First-principles data

compound  symmetry  theory  result
CuRu2Sc4Sn  R-3m, rhombohedral  r2SCAN meta-GGA  average Bader volume of Sc 10.9 Å^3; average Bader volume of Ru 26.6 Å^3; average Bader volume of Cu 19.2 Å^3; average Bader volume of Sn 26.6 Å^3
La12Co6Ni  Im-3  r2SCAN meta-GGA  plasma frequency ω_p 1.99 eV; Fermi-surface rms average of v_F 2.11 ×10⁵ m/s; resistivity–mean free path product (ρλ) 28.7 ×10⁻¹⁶ Ω m²; degree of spin polarization of the current 7 %
B2O8Sr4  P-1, triclinic  r2SCAN meta-GGA  energy separation between the two highest valence bands 0.36 eV
FeMg10O11  P-1, triclinic  r²SCAN+U  Fe 3d orbital occupancy per atom 6.2; occupied Fe 3d band centre relative to the VBM -3.42 eV; O 2p orbital occupancy per atom 5.5; occupied O 2p band centre relative to the VBM -3.87 eV